compound; space group; functional; remark; ω_max(Γ) [1/cm]
Mn5Pb2Al; I4/mmm; r2SCAN meta-GGA; "doubtful; without LO-TO splitting"; 269
intermetallic Rh3Ga; Fm-3m; MACE-MPA-0 (machine-learned potential); without LO-TO splitting; 166
intermetallic Cu12Zn3Sn; P4/mmm; PET-OMAD-S (machine-learned potential); without LO-TO splitting; 230
In2MgSiTeSe3; Cm; PET-OMat-S (machine-learned potential); without LO-TO splitting; 391
intermetallic CdMnAu2; Fm-3m; SevenNet-l3i5 (machine-learned potential); without LO-TO splitting; 131
intermetallic MnCo7; P-6m2; DFT (PBEsol); "doubtful; without LO-TO splitting"; 315
Ni2Co2GeSi; P4/mmm; MACE-MPA-0 (machine-learned potential); without LO-TO splitting; 363
NbMoCo8Al2; P3m1; r2SCAN meta-GGA; "doubtful; without LO-TO splitting"; 379